Simulation summary

r²SCAN+D3(BJ) run on SiP in #194 finished: D(E) averaged from about 0.2 eV below to about 0.2 eV above EF = 0.191 states/eV per atom, mean Fermi velocity ⟨vF⟩ = 10.78 10⁵ m/s, relative total energy (R-3m phase taken as zero) = 284.3 meV per atom
DFT-PBEsol run on BaIn2 in #74 finished: resistivity ρ at 300 K = 37.0 μΩ cm
Stillinger-Weber (force field) run on HgZn5S4Te2 in #8 finished: Hill shear modulus = 29.93 GPa, Young's modulus (Voigt–Reuss–Hill average) = 80.29 GPa, νH = 0.341, speed of sound (longitudinal, polycrystalline) = 4.829 km s⁻¹, transverse elastic wave velocity in the polycrystal = 2.370 km s⁻¹, Debye temperature from elastic constants = 276.1 K
r²SCAN-L run on CsNaMgO2 in #15 finished: mean atomic volume = 16.6 Å³/atom
PBEsol+D3(BJ) run on AlIn5As6 in P-31m finished: mean atomic volume = 21.4 Å³/atom
DFT-PBEsol run on InAl4N4Sb in #160 (remark: without LO-TO splitting) finished: ω_max(Γ) = 828 cm^-1
vdW-DF3-opt1 run on Ba2Sr2Bi2O in I4/mmm finished: electron effective mass m* = 0.18 m_e
DFT-HSE06 run on Nb2Ru3Co in R-3m finished: mean atomic volume = 14.4 Å³/atom